formula, symmetry, method, result
CdGa4Sb4Se, Pmn2_1, r²SCAN+rVV10, density ρ 5.60 g/cm3; energy above the convex hull of competing phases 7 meV per atom; energy of cohesion 3.04 eV per atom
ZrTi2C2, R-3m, r²SCAN, density ρ 5.21 g/cm3; energy above the convex hull of competing phases 96 meV per atom; energy of cohesion 6.86 eV per atom; DOS(E_F) 0.58 per eV per atom